DFT results

1. gas-phase dissociative ionization e⁻ + NbMe2 → NbMe + CH3⁺ + 2 e⁻: B2GP-PLYP-D3(BJ)//ωB97X-D3(BJ) (remark: not checked against measurements) thermochemical onset at 0 K 12.59 eV
2. an isolated pair of neutral Be and Nb atoms, lowest electronic state found, head-on collision, by centre-of-mass energy: scalar-relativistic PBE0 (remark: not checked against measurements) r_min at 1000 eV 0.3511 Å, r_min at 3000 eV 0.2084 Å
3. interstitial O in a stack of amorphous Al2O3 between Mo(110) electrodes with 6.2 more O per nm², 1.4 Å from the electrode's outer plane at interface 1, 8.9×10¹³ per cm²: HSE06 hybrid DFT (remark: one site in one model; the defect moves or rebonds away from this site) number of electrons the electrode gains from the defect, from Bader analysis -1.02, q_B(O), the net Bader charge -1.38 e
4. dissociation AlCl* → Al* + Cl* on Al/Co-terminated CoAl(110): r2SCAN+rVV10//rev-vdW-DF2 (remark: the same calculation in rev-vdW-DF2 missed its lab check; the slab's lower magnetic state isn't used) forward activation barrier from the adsorbed reactant 1.08 eV, transition-state energy relative to the gas-phase reactant -2.45 eV
5. 4H-carborundum, native carbon interstitial, 4H polytype, charge 0, spin 1, about Cs symmetry, nucleus: C with 4 Si at 1.85 to 1.91 Å, 3.75 Å from the atom with the most spin, mean of 4 alike: r2SCAN on HSE06 geometries site spin magnetisation (Voronoi-cell integration) 0.033 electrons
6. clean (110) surface of tungsten, N atom (bonded to 4 W of the surface) of reacted NO (split into N (on W) and O (on W)), adsorbed at an areal density of 0.88/nm²: r2SCAN on r2SCAN+rVV10 geometries (remark: other products may be lower) ground-state partial charge on N from Bader analysis -1.33 e, Bader charge on N in the core-hole state, including the charge of the hole -1.20 e, increase in the adsorbate's Bader electron population with the core hole (an overestimate of the charge transfer) 0.87
7. hydrogenated amorphous silicon carbonitride (SiCN:H) with 21% H (modelled as Si46N32C26H28), reaction Si-C + NH3 → Si-NH2 + H-C of one molecule with one Si-C bond, at one 1.91 Å bond picked as typical, with the attacked Si bonded to 2 N and 2 C, and the leaving C to 4 Si at angles of 98°, 118° and 137° to the bond, with the molecule beside it, before it reacts: r2SCAN+rVV10 (remark: the glass is a bond-switching model) distance of the departing carbon atom from the attacked silicon atom 1.91 Å, Si(attacked)–N(molecule) distance 4.88 Å, separation of the migrating hydrogen from the molecule-derived nitrogen 1.02 Å, distance between the leaving-group carbon and the transferring hydrogen 5.47 Å
8. O + Zn system (two neutral atoms in free space), energies in the center-of-mass system, classical scattering by the repulsive branch of the lowest state identified: scalar-relativistic CCSD(T) (remark: not checked against measurements) σ_MT(E = 100 eV) 2.24 Å², σ_MT(E = 300 eV) 1.27 Å², σ_MT(E = 1000 eV) 0.618 Å², σ_MT(E = 3000 eV) 0.279 Å²